* FeNiCu in Imm2: DFT-r2SCAN average Fe Bader charge 0.39 e, average Ni Bader charge -0.24 e, average Cu Bader charge -0.15 e
* Sc2Ag4In3 in P-3m1: DFT-r2SCAN average Sc Bader charge 1.51 e, average Ag Bader charge -0.70 e, average In Bader charge -0.08 e